gaseous WF6(NMe3), name: hexafluoro(trimethylamine)tungsten by ωB97M-V//ωB97X-D3(BJ) (remark: not checked against measurements) -> vertical ionization energy 11.25 eV, adiabatic ionization energy (the cation is in loosely held pieces) 7.98 eV, vertical electron affinity 1.77 eV, adiabatic electron affinity (the anion is in loosely held pieces) 2.90 eV, anion vertical detachment energy (the anion is in loosely held pieces) 3.89 eV
reaction Ru(PhEt)(chd)(g) + 16 N2O(g) → Ru(s) + C6H6(g) + 8 CO2(g) + 6 H2(g) + 16 N2(g), PhEt: ethylbenzene, chd: 1,3-cyclohexadiene by ωB97M-V with measured sublimation enthalpies (remark: this method missed its lab check) -> reaction enthalpy at 298 K -48.21 eV
amorphous TiO2 with 4.1 OH/nm², reaction [C2H5O]* + Hf(NMe2)4 → NMe2* + [C2H5O]Hf(NMe2)3 (Hf(NMe2)4 = tetrakis(dimethylamido)hafnium) at a full inhibitor layer of ethanol (bound by EtOH + OH* → C2H5O* + H2O; 4.1 per nm²), less one molecule per cell,, 1.46 nm² supercell by r2SCAN+rVV10 (remark: not checked against measurements; in the adsorbed product the ligand only bridges to the surface; one patch of a glass that a learned potential made) -> reaction energy (from the separated reactants to the adsorbed products) -1.63 eV
wurtzite AlN with 25% Zn and 12.5% Ta on the cation sublattice, zero external stress, single Al30Zn12Ta6N48 SQS cell, lowest-lying free (unconstrained) switching path found, 48-f.u. cell by r2SCAN (remark: not checked against measurements) -> switching barrier 67.5 meV per formula unit
GaMe3 adsorbed on α-cristobalite SiO2(101) with 4.9 single silanols per nm², coverage 0.61 per nm², intact by ωB97M-V//r2SCAN+rVV10 (remark: the same calculation in r2SCAN+rVV10 missed its lab check) -> adsorption energy (negative if bound) -0.79 eV
monoclinic Sc5Cl8 (C2/m, #12) by r2SCAN+rVV10//rev-vdW-DF2 (remark: not checked against measurements; has imaginary modes; open d shells are described poorly without a U; counts from a magnetic state of an element, which rev-vdW-DF2 finds nonmagnetic) -> energy of formation -2.13 eV/atom
amorphous Si3N4 surface with 4.3 NH2 nm⁻² and 4.3 NH nm⁻², reaction N-H* + MoCl5 → N-MoCl4* + HCl at a full inhibitor layer of methanesulfonic acid (bound by MeSO3H + NH2* → CH3SO3* + NH3; 3.4 per nm²), 1.16 nm² periodic slab, gas held at 10 Pa by transition-state theory on optB88-vdW//r2SCAN+rVV10 (remark: not checked against measurements; an unconfirmed saddle; its edge-sharing tetrahedra may be unusually reactive; one patch of a glass that a learned potential made; the slab has a lower form; with estimated vibrations) -> log10 of the net rate per site in s⁻¹, ignoring competing reactions (250 °C) -14.5, log10 of the net rate per site in s⁻¹, ignoring competing reactions (400 °C) -11.7, log10 of the net rate per site in s⁻¹, ignoring competing reactions (550 °C) -9.9
aqueous Si–O hydrolysis (cluster: SiF3-OSi(OH)3, model for: SiO2, reagent: H2O, assisting species: NH3), 1 M etchant, 3 more waters treated explicitly, associative channel by LC-ωPBE-D3(BJ)/SMD//B3LYP-D4 (remark: this method missed its lab check; the change with temperature is unreliable) -> log10 of the Eyring rate per bond in s⁻¹ (80 °C, 1 mol/L of etchant) 3.7
V_OH defect (one H inside an O vacancy) in a-In-Ga-Zn-O with In:Ga:Zn = 2:3:1, sample size 23 (sites that can act as electron traps), Fermi level at EC by HSE06 (relaxed in HSE06) (remark: a learned potential made the glass; not checked against measurements) -> share of sites whose stable charge is +1 100 %
t-ZrO2, Ag substituting for Zr by r2SCAN -> Bader charge of the Ag atom (defect charge +1) 1.55 e, Bader charge of the Ag atom (defect charge 0) 1.40 e, Bader charge of the Ag atom (defect charge -2) 1.05 e, Bader charge of the Ag atom (defect charge -3) 0.68 e
a free-standing (-111) film of 6 cation layers cut from monoclinic (P21/c) ZrO2, bare, doped with 1 Sr for Zr and 1 O vacancy per 44 Å² cell, dopants in the second cation layer by LDA on r2SCAN+rVV10 geometries (remark: the same calculation in r2SCAN+rVV10 missed its lab check) -> segregation energy from the film's middle (negative if favorable) -0.544 eV per Sr
single Pt atom on freestanding monolayer 1H-MoSe2 with a V_Mo defect by rev-vdW-DF2 on r2SCAN+rVV10 geometries (remark: the same calculation in r2SCAN+rVV10 missed its lab check) -> binding energy (at its deepest site, against the free atom, positive if bound) 7.94 eV, energy relative to the free atom (at the transition state for passing through) -7.79 eV, energy relative to an adatom on the pristine sheet (at its deepest site) -4.99 eV, energy relative to an adatom on the pristine sheet (at the transition state for passing through) -4.84 eV